InAlP2 (P-4m2) with Se on 3.12% of the P sites (6.8×10²⁰ cm⁻³) (ordered alloy, periodic array of neutral dopants, at the undoped r2SCAN lattice, no spin-orbit coupling) was studied in LAK on r²SCAN geometries (remark: not checked against measurements), where its host-core-aligned shift of the valence band maximum (VBM) with doping equals -0.055 eV, its spectral weight PKm(k) of the valence band edge state equals 99 %, its fraction of the valence band edge state on selenium equals 1.4 %, its EC(doped) − EC(undoped) with the host cores aligned equals -0.049 eV, its spectral weight retained by the conduction band edge equals 95 % and its CBM weight on Se equals 2.2 %.
The reaction GaCl3(g) → GaCl2* + Cl* (dissociative adsorption) at the two atoms of one dimer (bare Si and bare Si) on otherwise H-passivated Si(001)-2×1 surface (2.36 nm² simulation cell) was studied in r²SCAN+rVV10 (remark: not checked against measurements), where its ΔE_ads before reaction (negative if bound) equals -1.69 eV.
The reaction Si-O + HBr → Si-Br + H-O of one molecule with one Si-O bond in vitreous Hf2Si2O5N2 (for one representative 1.67 Å Si–O bond, attacked Si coordinated by 2 O and 2 N, leaving O by 2 Si, Si–O–Si angle 129°) was studied in transition-state theory on r²SCAN+rVV10 (remark: not checked against measurements; a learned potential made the glass; other bonds change too; the highest of 2 saddles; includes the molecule's move from another atom, where it may react more easily; no tunnelling or back reaction), where its log10 of the pre-exponential factor in s⁻¹ at 25 °C, including the zero-point contribution equals 13.2, its log10 of the pre-exponential factor in s⁻¹ at 400 °C, including the zero-point contribution equals 12.7 and its log10 of the pre-exponential factor in s⁻¹ at 900 °C, including the zero-point contribution equals 12.6.
Within r2SCAN, an O atom (neighbours Ga at 1.81 Å (which has 4 O), Zn at 1.95 Å (4 O), In at 2.19 Å (6 O)) in amorphous mixed oxide of indium, gallium and zinc in the atomic proportions 1:2:1 (defect-free, melt-quenched sample 7) (remark: not checked against measurements; a learned potential made the glass) is found to have an initial-state O 1s core-level binding energy shift relative to the O average in the defect-free film of -0.34 eV.
Within harmonic transition-state theory on r²SCAN+rVV10//rev-vdW-DF2, the reaction SiClI3* → SiClI2* + I* on Si-terminated HfSi(210) (axes b < c < a) (remark: the same calculation in rev-vdW-DF2 missed its lab check on barriers; it probably has a faster way to split) is found to have a log10(k_rev/s⁻¹) at 300 °C, per site at unit coverages of 5.3 and a log10 γ at 300 °C, γ = reaction probability per gas-surface collision of 0.0.
Interstitial vanadium diffusion in zinc-blende SiC (path: the lowest for long-range travel, charge +2) was studied in r2SCAN (remark: a change of spin could lower the barrier; a rival form or path lies close; not checked against measurements), where its Em(ΔV/V0 = -1.5%, hydrostatic strain) equals 2.901 eV, its Em(ΔV/V0 = +1.5%, hydrostatic strain) equals 2.800 eV, its lowest migration barrier over all orientations under -2% biaxial strain in the (001) plane equals 2.790 eV, its lowest migration barrier over all orientations under +2% biaxial strain in the (001) plane equals 2.617 eV, its lowest migration barrier over all orientations with uniaxial stress along [110] giving -1% strain equals 2.755 eV and its lowest migration barrier over all orientations with uniaxial stress along [110] giving +1% strain equals 2.719 eV.
Within r²SCAN+rVV10, a shorted capacitor of wurtzite Al0.75Sc0.25N (0001) between V(110) electrodes (8 cation planes thick, ordered alloy with zigzag chains of the rarer cation, bcc V strained to fit the film, single domain) (remark: not checked against measurements; the electrode is strained by up to 5.3%; an interface reacted) is found to have an internal electric field along the film normal (positive along the polarization) of 3.4 MV/cm.
the reaction SiCl4* → SiCl3* + Cl* on Ru/Si-terminated CsCl-type RuSi(110) precovered with 3.1 PF3 per nm² (0.97 nm² cell) was studied in rev-vdW-DF2 (remark: this method missed its lab check on clean surfaces' barriers; DFT didn't follow the whole path; the clean surface's value is doubtful), where its change in apparent activation energy relative to the clean surface, both measured from the gas phase equals 0.30 eV.